Calculated properties

| Formula | Symmetry | Case | Theory | Result |
|---|---|---|---|---|
| tetragonal BaAuAl$_{2}$Ge | I4mm | neutral vacant Ba site, 25-atom supercell | HSE06 | density of states within about 0.4 eV of the Fermi level 0.296 states/eV per atom |
| monoclinic Mg$_{3}$Se$_{2}$Te | Cc | (010)-oriented surface, t$_{film}$ = 13.0 Å | MGGAC | electron affinity 2.86 eV |
| tetragonal Sr$_{2}$Cu$_{2}$SSeF$_{2}$ | P4mm | substitutional Mn on the Cu site, 1 out of 8 | r²SCAN+rVV10 | net spin moment of the cell 4.074 μB; largest spin moment on one atom 3.627 μB |
| hexagonal CsSnSb | P6$_{3}$mc | (11$\bar{2}$0)-oriented surface, t$_{film}$ = 6.7 Å | WC | electron affinity 1.84 eV |